r²SCAN molecular dynamics predicts that one impact of a neutral 15 eV Ar atom on monoclinic HfO2(-111) after fluorination to a coverage of 18.3 F/nm² (incident along the normal, aimed at a point 0.1 Å from the highest atom, which is F, on a line that passes 0.08 Å from F 1.8 Å above the top and 0.69 Å from Hf at the top, slab at 0 K) (remark: not checked against measurements; one trajectory, not a mean) has a number of the slab's bonds left broken (between the atoms that remain, after relaxing) of 5 and a number of new bonds in the slab (between the atoms that remain, after relaxing) of 5.
PBE0-D3(BJ) on r²SCAN+rVV10 geometries gives the reaction P=O + HF → P(F)-OH of one molecule with one P=O bond in P2O5-SiO2 glass with an atomic ratio Si:P of 8:1 (model composition Si32P4O74) (representative site with d(P=O) = 1.45 Å, nearest-neighbour O at 1.45, 1.57, 1.57 and 1.58 Å from the attacked P, =O atom bound to 1 P) (remark: the glass is a bond-switching model) a calculated gap of the cell at Γ (before the molecule comes) of 7.93 eV, a calculated gap of the cell at Γ (with the molecule beside it, before it reacts) of 7.90 eV, a calculated gap of the cell at Γ (at the transition state) of 7.86 eV and a calculated gap of the cell at Γ (in the product) of 7.89 eV.
HSE06 on r²SCAN+rVV10 geometries gives Gd/F co-substituted polar orthorhombic Hf0.5Zr0.5O2, Gd at 3.12% of the cation sublattice and F at 1.56% of the anion sublattice (stress-free cell, one SQS of composition Zr16Hf15GdO63F, uniform +P to -P reversal, polar ↔ spacer layers) (remark: not checked against measurements; may be too low, as this method's own top may lie elsewhere; another path to the same state is lower) a switching barrier of 51.9 meV per formula unit.
harmonic transition-state theory on rev-vdW-DF2 gives the reaction star-C4* → CCC* + C* on Si-terminated tetragonal MoSi2(112) (star-C4: three bare carbon atoms around a fourth) (remark: this method missed its lab check on barriers; the surface itself rearranges) a log10 of the forward rate constant in s⁻¹ (200 °C) of 3.8, a log10 of the forward rate constant in s⁻¹ (300 °C) of 5.6, a log10 of the forward rate constant in s⁻¹ (400 °C) of 6.8 and a log10 of the backward rate constant in s⁻¹ (300 °C, per site at unit coverages) of 2.7.
a mean-field microkinetic model on optB88-vdW//rev-vdW-DF2 (worse than guessing on published processes) predicts that thermal ALD of CoSi2 on Si-terminated CoSi2(111) from Co(EtCp)2, then Si3H8 (doses: 10 Pa for 2 s then 100 Pa for 10 s, with 5 s purges) (remark: this model missed its lab check; growth from the precursor alone may be false; the model has no sink for the precursor's carbon, so any that stays limits growth; unlimited, CVD-like growth from an endless supply of gas, with solid C favoured; the precursor alone deposits more if its residues can form a compound) has a net Co growth per cycle (400 °C) of 0.60 atoms/nm² and a net Si growth per cycle (400 °C) of 1.2 atoms/nm².
a collision-limit estimate on ωB97M(2)//PBE0-D3(BJ) predicts that the gas-phase reaction SiCl(OH)3 → Si(OH)3 + Cl (remark: not checked against measurements) has a log10 of an upper bound on the high-pressure rate constant in s⁻¹ (200 °C) of -37.5, a log10 of an upper bound on the high-pressure rate constant in s⁻¹ (300 °C) of -27.9 and a log10 of an upper bound on the high-pressure rate constant in s⁻¹ (400 °C) of -21.2.
r2SCAN meta-GGA predicts that C on Si's site next to interstitial C in 4H-SiC (space group P63mc) (4H polytype, charge +2, on the Si site with 4 C at 1.88 to 1.89 Å) (remark: such values missed their lab check; the frozen core may make Si's shifts 10 to 20% too large) has an initial-state Si 2p binding-energy shift from the perfect crystal (mean over 2 atoms 3.0 Å from the defect's centre) of 1.08 eV and an initial-state Si 2p binding-energy shift from the perfect crystal (mean over 8 atoms 3.2 Å from the defect's centre) of 0.86 eV.
r2SCAN meta-GGA predicts that substitutional Pt on the Ge site at a perfect screw dislocation in Ge (space group Fd-3m) (Burgers vector 1/2⟨110⟩, line along ⟨110⟩, core structure: glide set, reconstructed with a double period, one defect per 16.1 Å of line) (remark: this method missed its lab check in Si; the clean dislocation would itself be charged) has a binding energy to the dislocation (positive if they attract, charge 0) of 1.24 eV.